{"compound": "Ga₂AlBP₄", "space_group": "P3m1", "system": "(101̄0) biaxial strain, ε∥ = +3%, ε⊥ = 0", "method": "HSE06", "theoretical Eg (direct) [eV]": 1.240, "E(ε) − E(0) [meV/atom]": 24.41, "mean in-plane stress (negative in compression) [GPa]": 6.693}
{"compound": "RuIn2", "space_group": "Fddd", "method": "LDA", "atomic volume [Å³ per atom]": 17.4}
{"compound": "SrI2", "space_group": "R-3m", "method": "HSE06+D3", "lowest zone-centre optic mode frequency (negative when imaginary) [cm^-1]": 67.90}
{"compound": "Pt₅AlGe", "space_group": "P4/mmm", "method": "HSE06", "lowest zone-centre optic mode frequency (negative when imaginary) [cm^-1]": 70.42}
{"compound": "W2MoAl", "space_group": "P42/mmc", "method": "HSE06", "remark": "doubtful: it includes the strain energy of another functional's geometry", "formation energy from the elements [eV atom⁻¹]": -0.12}
{"compound": "Ba₂RuZnO₆", "space_group": "Fm3̄m", "system": "[111] axis strained by +2%, remaining dimensions unchanged", "method": "v2-sregTM", "remark": "not the ground state", "theoretical VBM–CBM gap [eV]": 0.00}
{"compound": "Be₃HgS₂Se₂", "space_group": "Fmm2", "method": "HSE06", "theoretical VBM–CBM gap [eV]": 2.87}
{"compound": "Au2SnSTe2", "space_group": "P3m1", "method": "r²SCAN", "atomic volume [Å³ per atom]": 23.9}
{"compound": "AgCuBr₆", "space_group": "R3̄", "method": "TASK", "theoretical VBM–CBM gap [eV]": 0.00}
{"compound": "LiSe", "space_group": "P1̄", "method": "LDA", "atomic volume [Å³ per atom]": 20.1}
{"compound": "Cr₂O₃", "space_group": "R3̄c", "method": "AM05", "remark": "not the ground state", "theoretical VBM–CBM gap [eV]": 0.53, "experiment": "band gap 3.35 eV"}
{"compound": "Mn₃Fe₂", "space_group": "P4/mmm", "method": "r²SCAN", "remark": "doubtful: it relaxed to a cell whose proportions differ from the given one's by over 8%", "elastic stiffness constant C44 [GPa]": 80.64, "maximum local spin moment [Bohr magnetons]": 3.815}
{"compound": "PbZnS2", "space_group": "Pmn21", "system": "at 2 GPa", "method": "r2SCAN+rVV10", "lowest zone-centre optic mode frequency (negative when imaginary) [cm^-1]": 15.59}
{"compound": "Na₄CsI₅", "space_group": "Immm", "method": "PET-MAD-S 1.6 (machine-learned potential)", "remark": "without LO-TO splitting", "highest-frequency Γ mode without LO–TO splitting [cm^-1]": 158}
{"compound": "YGaCO", "space_group": "R3̄m", "system": "-4.5% uniaxial strain parallel to [11̄00]", "method": "r²SCAN", "E(ε) − E(0) [meV/atom]": 24.90, "stress along the uniaxial loading direction (positive for tension) [GPa]": -13.05}
{"compound": "L12 VIr₃", "system": "-1.5% uniaxial strain parallel to [001]", "method": "PBEsol", "DOS near EF (about ±0.2 eV) [states/eV per atom]": 0.558, "average electron speed at the Fermi level [10⁵ m/s]": 4.751, "E(ε) − E(0) [meV/atom]": 4.261, "stress along the uniaxial loading direction (positive for tension) [GPa]": -6.704}
{"compound": "AgGaSe₂O₈", "space_group": "C2/m", "method": "r2SCAN+D4", "lowest zone-centre optic mode frequency (negative when imaginary) [cm^-1]": 54.33, "average ε∞": 3.350, "long-wavelength index of refraction (isotropic average)": 1.830}
{"compound": "NaAlPb2O6", "space_group": "R3", "method": "r²SCAN", "formation energy from the elements [eV atom⁻¹]": -1.68}
{"compound": "Co10SiGe", "space_group": "C2/m", "method": "r²SCAN", "DOS near EF (about ±0.4 eV) [states/eV per atom]": 0.721, "electron spin polarization in an energy window around EF [%]": -53.39, "frequency of the highest optical mode at Γ in the computed cell [cm^-1]": 318.5, "maximum local spin moment [Bohr magnetons]": 1.780, "mixing energy relative to Co₅Ge and Co₅Si in the Cmmm structure [meV/atom]": 2.754}
{"compound": "AgPdP", "space_group": "F4̄3m", "method": "MACE-MPA-0 (machine-learned potential)", "remark": "without LO-TO splitting", "highest-frequency Γ mode without LO–TO splitting [cm^-1]": 180}
{"compound": "CaLaPd₂As₂", "space_group": "P3̄m1", "method": "PET-OMat-S (machine-learned potential)", "lowest zone-centre optic mode frequency (negative when imaginary) [cm^-1]": 64.37}
{"compound": "Ti2In2N", "space_group": "R-3m", "method": "PBEsol", "lowest zone-centre optic mode frequency (negative when imaginary) [cm^-1]": 55.27, "300 K lattice-scattering resistivity in the basal plane [micro-ohm cm]": 22.20, "c-axis ρe-ph at 300 K [micro-ohm cm]": 69.75, "e-ph coupling constant": 0.443, "mean free path of electrons at 300 K [nm]": 8.065}
{"compound": "NbSn₂PtTe₈", "space_group": "P2/m", "method": "HSE06+D3(BJ)", "theoretical VBM–CBM gap [eV]": 0.00}
{"compound": "MgSc₂InN", "space_group": "P4/mmm", "method": "MACE-MPA-0 (machine-learned potential)", "bulk modulus B [GPa]": 89}
{"compound": "ScPtNi₂", "space_group": "P4/mmm", "system": "P = 10 GPa", "method": "r²SCAN", "atomic volume [Å³ per atom]": 13.0}
{"compound": "Pb2ZnO2Br2", "space_group": "C2/m", "method": "LDA", "lowest zone-centre optic mode frequency (negative when imaginary) [cm^-1]": 61.61}
{"compound": "Na₂PdH₆", "space_group": "Fm3̄m", "method": "MS1", "formation energy from the elements [eV atom⁻¹]": -0.27}
{"compound": "Ga4PAs2Sb", "space_group": "P-4m2", "method": "PBEsol", "elastic stiffness constant C13 [GPa]": 48.09, "elastic stiffness constant C33 [GPa]": 105.3, "elastic stiffness constant C44 [GPa]": 50.52, "Poisson's ratio (Hill)": 0.248, "empirically estimated Vickers hardness [GPa]": 6.178, "longitudinal wave velocity of the polycrystalline aggregate [km s⁻¹]": 4.858}
{"compound": "YAu₄CuGa₂", "space_group": "P4/mmm", "method": "HISS+SOC", "DOS near EF (about ±0.2 eV) [states/eV per atom]": 0.310}
{"compound": "CoNi₃Ga₄Ge₄", "space_group": "I4̄2m", "system": "-3.6% uniaxial strain parallel to [110]", "method": "r²SCAN", "remark": "without LO-TO splitting", "highest-frequency Γ mode without LO–TO splitting [cm^-1]": 273}
{"compound": "Zr₆Mn₂FeRh₃", "space_group": "Cmmm", "method": "r²SCAN", "formation energy from the elements [eV atom⁻¹]": -0.44}
{"compound": "Sr₂TiPtO₆", "space_group": "I4/m", "method": "evGW0@r2SCAN", "theoretical VBM–CBM gap [eV]": 3.08}